Crystal, Space group, Case, Method, Remark, net magnetization [μB/atom]
V5Te4, "I4/m, tetragonal", -, HSE, doubtful, 1.0
FeAlGe, "I4mm, tetragonal", -, HSE, -, 0.3
Mn3Sn2, "Pnma, orthorhombic", strained +1.8% in shear between [100] and [010], HSE, -, 2.5
Fe7Si2O12, C2/c, -, LDA, -, 1.3